formula  space group  case  method  electron affinity [eV]
(011̄2)-oriented Sn₃Co₂Te₃ surface  R3̄, No. 148  terminated by 2 Sn, with 2 Te beneath, from the bulk band edges  DFT-r2SCAN  4.05